Compound, Case, Method, Remark, Result
amorphous indium-zinc oxide (1:3 In:Zn), "O atom (bonded to 2 In and 2 Zn; 3.67 Å from the defect) at interstitial H (charge -1; as H on metal; nearest metals Zn at 1.6 Å, Zn at 1.7 Å, Zn at 2.7 Å, In at 2.9 Å and Zn at 3.2 Å)", r2SCAN meta-GGA, "not checked against measurements; a learned potential made the glass; usually not the lowest form at this charge; includes a lasting rearrangement of the glass; without the cell's charged background, about 0.2 eV higher per unit of positive charge; with the core hole its sign may differ", "initial-state O 1s core-level shift (CLS) from the mean O binding energy in the defect-free film -0.60 eV; O 1s binding energy shift in the initial-state approximation, relative to the same atom without the defect 0.02 eV"
glassy Ga2O3, "O atom (neighbours Ga at 1.85 Å (which has 4 O), Ga at 1.87 Å (4 O), Ga at 1.93 Å (4 O)), defect-free quenched configuration #6", r2SCAN meta-GGA, not checked against measurements; a learned potential made the glass, initial-state O 1s core-level shift (CLS) from the mean O binding energy in the defect-free film 0.36 eV
amorphous InGaZnO_x (In/Ga/Zn molar ratio 1/2/1), "O atom (bonded to 1 In, 1 Ga and 1 Zn; 3.73 Å from the defect) at interstitial H (charge +1; as a hydroxyl; nearest metals Ga at 2.3 Å, In at 2.6 Å, Ga at 2.8 Å, Ga at 2.8 Å and Ga at 2.9 Å)", r2SCAN meta-GGA, "not checked against measurements; a learned potential made the glass; without the cell's charged background, about 0.2 eV higher per unit of positive charge; with the core hole its sign may differ", "initial-state O 1s core-level shift (CLS) from the mean O binding energy in the defect-free film -0.51 eV; O 1s binding energy shift in the initial-state approximation, relative to the same atom without the defect 0.18 eV"
amorphous InGaZnO_x (In/Ga/Zn molar ratio 1/3/6), "O atom (bonded to 2 Ga and 2 Zn; 3.44 Å from the defect) at an O vacancy holding one H (charge +1; as H on metal; the missing O was bonded to 1 Ga and 3 Zn; nearest metals Zn at 1.6 Å, Ga at 2.3 Å, Zn at 2.5 Å, Ga at 3.0 Å and Zn at 3.2 Å)", r2SCAN meta-GGA, "not checked against measurements; a learned potential made the glass; without the cell's charged background, about 0.2 eV higher per unit of positive charge; with the core hole its sign may differ", "initial-state O 1s core-level shift (CLS) from the mean O binding energy in the defect-free film 0.42 eV; O 1s binding energy shift in the initial-state approximation, relative to the same atom without the defect -0.06 eV"
amorphous indium-gallium oxide (1:1 In:Ga), "O atom (bonded to 2 Ga; 3.19 Å from the defect) at interstitial H (charge -1; as a hydroxyl; nearest metals Ga at 2.6 Å, In at 2.6 Å, In at 2.6 Å, Ga at 3.1 Å and In at 3.2 Å)", r2SCAN meta-GGA, "not checked against measurements; a learned potential made the glass; it may ionize in a larger cell; metals trap two of the electrons, and in HSE06 such forms are almost never as stable as charge +1; includes a lasting rearrangement of the glass; without the cell's charged background, about 0.2 eV higher per unit of positive charge; with the core hole its sign may differ", "initial-state O 1s core-level shift (CLS) from the mean O binding energy in the defect-free film -0.97 eV; O 1s binding energy shift in the initial-state approximation, relative to the same atom without the defect -0.28 eV"
amorphous In-Ga-Zn oxide (In:Ga:Zn = 3:2:1), "O atom (bonded to 3 Ga; to 1 In and 2 Ga without the defect; 1.95 Å from the defect) at interstitial H (charge -1; as a hydroxyl; nearest metals Ga at 2.4 Å, Ga at 2.5 Å, In at 2.6 Å, In at 2.9 Å and Ga at 3.3 Å)", r2SCAN meta-GGA, "not checked against measurements; a learned potential made the glass; metals trap two of the electrons, and in HSE06 such forms are almost never as stable as charge +1; without the cell's charged background, about 0.2 eV higher per unit of positive charge; with the core hole its sign may differ", "initial-state O 1s core-level shift (CLS) from the mean O binding energy in the defect-free film -0.06 eV; O 1s binding energy shift in the initial-state approximation, relative to the same atom without the defect -0.02 eV"
amorphous In-Zn oxide (In:Zn = 5:1), "O atom (bonded to 3 In; to 4 In without the defect; 2.51 Å from the defect) at an O vacancy (charge 0; the missing O was bonded to 3 In; nearest metals In at 1.7 Å, In at 1.8 Å, In at 2.1 Å, In at 3.5 Å and In at 3.8 Å)", r2SCAN meta-GGA, not checked against measurements; a learned potential made the glass; it may ionize in a larger cell; with the core hole its sign may differ, "initial-state O 1s core-level shift (CLS) from the mean O binding energy in the defect-free film -0.11 eV; O 1s binding energy shift in the initial-state approximation, relative to the same atom without the defect -0.22 eV"
amorphous InGaZnO_x (In/Ga/Zn molar ratio 3/1/1), "O atom (bonded to 3 In and 1 Zn; 2.92 Å from the defect) at interstitial H (charge -1; as H on metal; nearest metals In at 1.9 Å, In at 2.2 Å, Ga at 2.8 Å, Zn at 2.9 Å and In at 2.9 Å)", r2SCAN meta-GGA, "not checked against measurements; a learned potential made the glass; usually not the lowest form at this charge; without the cell's charged background, about 0.2 eV higher per unit of positive charge; with the core hole its sign may differ", "initial-state O 1s core-level shift (CLS) from the mean O binding energy in the defect-free film 0.19 eV; O 1s binding energy shift in the initial-state approximation, relative to the same atom without the defect -0.17 eV"
amorphous In-Ga oxide (In:Ga = 1:5), "O atom (bonded to 3 Ga; 3.66 Å from the defect) at interstitial H (charge -1; as a hydroxyl; nearest metals Ga at 2.4 Å, Ga at 2.5 Å, In at 2.6 Å, Ga at 3.0 Å and Ga at 3.1 Å)", r2SCAN meta-GGA, "not checked against measurements; a learned potential made the glass; metals trap two of the electrons, and in HSE06 such forms are almost never as stable as charge +1; without the cell's charged background, about 0.2 eV higher per unit of positive charge; with the core hole its sign may differ", "initial-state O 1s core-level shift (CLS) from the mean O binding energy in the defect-free film 0.80 eV; O 1s binding energy shift in the initial-state approximation, relative to the same atom without the defect -0.02 eV"
amorphous InGaZnO_x (In/Ga/Zn molar ratio 3/1/2), "O atom (bonded to 2 In and 1 Ga; 2.56 Å from the defect) at an O vacancy (charge +2; the missing O was bonded to 4 In; nearest metals In at 2.3 Å, In at 2.4 Å, In at 2.5 Å, In at 2.6 Å and Ga at 3.5 Å)", r2SCAN meta-GGA, "not checked against measurements; a learned potential made the glass; without the cell's charged background, about 0.2 eV higher per unit of positive charge; with the core hole its sign may differ", "initial-state O 1s core-level shift (CLS) from the mean O binding energy in the defect-free film 0.66 eV; O 1s binding energy shift in the initial-state approximation, relative to the same atom without the defect 0.61 eV"
amorphous gallium-zinc oxide (1:2 Ga:Zn), "O atom (bonded to 4 Zn; 2.55 Å from the defect) at an O vacancy holding two H (charge 0; as two H on metals; the missing O was bonded to 4 Zn; nearest metals Zn at 1.6 Å, Zn at 1.8 Å, Zn at 2.3 Å, Zn at 2.6 Å and Zn at 3.4 Å)", r2SCAN meta-GGA, not checked against measurements; a learned potential made the glass; with the core hole its sign may differ, "initial-state O 1s core-level shift (CLS) from the mean O binding energy in the defect-free film 0.32 eV; O 1s binding energy shift in the initial-state approximation, relative to the same atom without the defect 0.07 eV"
amorphous InGaZnO_x (In/Ga/Zn molar ratio 2/3/1), "O atom (bonded to 1 In and 2 Ga; 3.36 Å from the defect) at interstitial H (charge -1; as a hydroxyl; nearest metals In at 2.6 Å, Ga at 2.6 Å, In at 2.7 Å, Ga at 2.8 Å and In at 2.8 Å)", r2SCAN meta-GGA, "not checked against measurements; a learned potential made the glass; metals trap two of the electrons, and in HSE06 such forms are almost never as stable as charge +1; includes a lasting rearrangement of the glass; without the cell's charged background, about 0.2 eV higher per unit of positive charge; with the core hole its sign may differ", "initial-state O 1s core-level shift (CLS) from the mean O binding energy in the defect-free film -0.63 eV; O 1s binding energy shift in the initial-state approximation, relative to the same atom without the defect -1.28 eV"
amorphous indium-gallium oxide (2:1 In:Ga), "O atom (bonded to 2 In and 2 Ga; 3.07 Å from the defect) at an O vacancy (charge 0; the missing O was bonded to 4 In; nearest metals In at 1.8 Å, In at 2.1 Å, In at 2.3 Å, In at 2.7 Å and Ga at 3.7 Å)", r2SCAN meta-GGA, not checked against measurements; a learned potential made the glass; with the core hole its sign may differ, "initial-state O 1s core-level shift (CLS) from the mean O binding energy in the defect-free film 0.32 eV; O 1s binding energy shift in the initial-state approximation, relative to the same atom without the defect -0.03 eV"
amorphous gallium-zinc oxide (1:1 Ga:Zn), "O atom (bonded to 2 Ga and 2 Zn; 2.48 Å from the defect) at an O vacancy (charge 0; the missing O was bonded to 2 Ga and 1 Zn; nearest metals Ga at 1.2 Å, Ga at 1.7 Å, Zn at 2.7 Å, Ga at 3.1 Å and Zn at 3.3 Å)", r2SCAN meta-GGA, not checked against measurements; a learned potential made the glass; with the core hole its sign may differ, "initial-state O 1s core-level shift (CLS) from the mean O binding energy in the defect-free film 0.50 eV; O 1s binding energy shift in the initial-state approximation, relative to the same atom without the defect 0.16 eV"
amorphous gallium-zinc oxide (5:1 Ga:Zn), "O atom (bonded to 3 Ga and 1 Zn; 2.90 Å from the defect) at an O vacancy holding two H (charge +2; as one H on metal and a hydroxyl; the missing O was bonded to 3 Ga; nearest metals Ga at 1.9 Å, Ga at 2.0 Å, Ga at 2.1 Å, Zn at 3.0 Å and Ga at 3.1 Å)", r2SCAN meta-GGA, "not checked against measurements; a learned potential made the glass; without the cell's charged background, about 0.2 eV higher per unit of positive charge; with the core hole its sign may differ", "initial-state O 1s core-level shift (CLS) from the mean O binding energy in the defect-free film 0.98 eV; O 1s binding energy shift in the initial-state approximation, relative to the same atom without the defect 0.25 eV"
amorphous In-Ga-Zn oxide (In:Ga:Zn = 2:1:2), "O atom (bonded to 1 In, 1 Ga and 2 Zn; to 1 In and 2 Zn without the defect; 3.44 Å from the defect) at interstitial H (charge +1; as a hydroxyl; nearest metals Zn at 2.3 Å, Ga at 2.5 Å, Zn at 2.5 Å, In at 2.7 Å and Ga at 2.9 Å)", r2SCAN meta-GGA, "not checked against measurements; a learned potential made the glass; without the cell's charged background, about 0.2 eV higher per unit of positive charge; with the core hole its sign may differ", "initial-state O 1s core-level shift (CLS) from the mean O binding energy in the defect-free film -0.11 eV; O 1s binding energy shift in the initial-state approximation, relative to the same atom without the defect 0.38 eV"
amorphous indium-gallium oxide (3:1 In:Ga), "O atom (bonded to 4 In; to 5 In without the defect; 2.74 Å from the defect) at an O vacancy holding one H (charge +1; as H on metal; the missing O was bonded to 3 In and 1 Ga; nearest metals Ga at 1.8 Å, In at 2.2 Å, In at 2.3 Å, In at 2.8 Å and Ga at 3.4 Å)", r2SCAN meta-GGA, "not checked against measurements; a learned potential made the glass; without the cell's charged background, about 0.2 eV higher per unit of positive charge; with the core hole its sign may differ", "initial-state O 1s core-level shift (CLS) from the mean O binding energy in the defect-free film 0.17 eV; O 1s binding energy shift in the initial-state approximation, relative to the same atom without the defect 0.20 eV"
amorphous In-Zn oxide (In:Zn = 1:5), "O atom (bonded to 4 Zn; 3.27 Å from the defect) at an O vacancy with one H 3.5 Å away (charge -1; as H on metal; the missing O was bonded to 1 In and 3 Zn; the metals nearest to the vacant site are In at 1.6 Å, Zn at 1.9 Å, Zn at 2.6 Å, Zn at 2.6 Å and Zn at 3.0 Å)", r2SCAN meta-GGA, "not checked against measurements; a learned potential made the glass; metals trap two of the electrons, and in HSE06 such forms are almost never as stable as charge +1; includes a lasting rearrangement of the glass; without the cell's charged background, about 0.2 eV higher per unit of positive charge; with the core hole its sign may differ", "initial-state O 1s core-level shift (CLS) from the mean O binding energy in the defect-free film -0.22 eV; O 1s binding energy shift in the initial-state approximation, relative to the same atom without the defect 0.11 eV"
amorphous gallium-zinc oxide (2:1 Ga:Zn), "O atom (bonded to 3 Ga; 2.76 Å from the defect) at an O vacancy holding one H (charge -1; as H on metal; the missing O was bonded to 2 Ga and 1 Zn; nearest metals Ga at 1.4 Å, Zn at 1.8 Å, Ga at 2.2 Å, Ga at 3.1 Å and Ga at 3.2 Å)", r2SCAN meta-GGA, "not checked against measurements; a learned potential made the glass; metals trap two of the electrons; without the cell's charged background, about 0.2 eV higher per unit of positive charge; with the core hole its sign may differ", "initial-state O 1s core-level shift (CLS) from the mean O binding energy in the defect-free film 0.54 eV; O 1s binding energy shift in the initial-state approximation, relative to the same atom without the defect 0.03 eV"
amorphous InGaZnO_x (In/Ga/Zn molar ratio 1/1/4), "O atom (bonded to 1 Ga and 3 Zn; 3.81 Å from the defect) at interstitial H (charge -1; as H on metal; nearest metals Zn at 1.8 Å, Ga at 1.8 Å, Zn at 2.2 Å, Zn at 2.5 Å and Zn at 2.7 Å)", r2SCAN meta-GGA, "not checked against measurements; a learned potential made the glass; usually not the lowest form at this charge; without the cell's charged background, about 0.2 eV higher per unit of positive charge; with the core hole its sign may differ", "initial-state O 1s core-level shift (CLS) from the mean O binding energy in the defect-free film 0.13 eV; O 1s binding energy shift in the initial-state approximation, relative to the same atom without the defect -0.19 eV"
amorphous In-Ga-Zn oxide (In:Ga:Zn = 5:1:6), "O atom (bonded to 4 In; 2.47 Å from the defect) at interstitial H (charge +1; as a hydroxyl; nearest metals In at 2.4 Å, Zn at 2.5 Å, In at 2.6 Å, In at 2.7 Å and In at 3.0 Å)", r2SCAN meta-GGA, "not checked against measurements; a learned potential made the glass; without the cell's charged background, about 0.2 eV higher per unit of positive charge; with the core hole its sign may differ", "initial-state O 1s core-level shift (CLS) from the mean O binding energy in the defect-free film 0.28 eV; O 1s binding energy shift in the initial-state approximation, relative to the same atom without the defect 0.07 eV"
amorphous In-Ga-Zn oxide (In:Ga:Zn = 1:4:1), "O atom (bonded to 2 Ga and 1 Zn; 3.32 Å from the defect) at an O vacancy (charge +2; the missing O was bonded to 1 In, 1 Ga and 1 Zn; nearest metals Ga at 2.4 Å, Zn at 2.6 Å, In at 2.6 Å, Ga at 2.8 Å and Ga at 2.9 Å)", r2SCAN meta-GGA, "not checked against measurements; a learned potential made the glass; without the cell's charged background, about 0.2 eV higher per unit of positive charge; with the core hole its sign may differ", "initial-state O 1s core-level shift (CLS) from the mean O binding energy in the defect-free film 0.79 eV; O 1s binding energy shift in the initial-state approximation, relative to the same atom without the defect 0.54 eV"
amorphous InGaZnO_x (In/Ga/Zn molar ratio 1/1/2), "O atom (bonded to 1 In, 1 Ga and 1 Zn; 2.67 Å from the defect) at an O vacancy with one H 2.2 Å away (charge -1; as H on metal; the missing O was bonded to 2 Ga and 1 Zn; the metals nearest to the vacant site are Ga at 1.6 Å, Zn at 1.7 Å, Ga at 2.7 Å, Zn at 3.1 Å and Zn at 3.2 Å)", r2SCAN meta-GGA, "not checked against measurements; a learned potential made the glass; metals trap two of the electrons, and in HSE06 such forms are almost never as stable as charge +1; includes a lasting rearrangement of the glass; without the cell's charged background, about 0.2 eV higher per unit of positive charge; with the core hole its sign may differ", "initial-state O 1s core-level shift (CLS) from the mean O binding energy in the defect-free film -0.31 eV; O 1s binding energy shift in the initial-state approximation, relative to the same atom without the defect -0.04 eV"
amorphous In-Ga oxide (In:Ga = 1:2), "O atom (bonded to 2 In and 1 Ga; 3.20 Å from the defect) at interstitial H (charge -1; as H on metal; nearest metals Ga at 1.7 Å, In at 1.9 Å, In at 2.4 Å, Ga at 2.9 Å and Ga at 3.4 Å)", r2SCAN meta-GGA, "not checked against measurements; a learned potential made the glass; usually not the lowest form at this charge; without the cell's charged background, about 0.2 eV higher per unit of positive charge; with the core hole its sign may differ", "initial-state O 1s core-level shift (CLS) from the mean O binding energy in the defect-free film -0.80 eV; O 1s binding energy shift in the initial-state approximation, relative to the same atom without the defect -0.32 eV"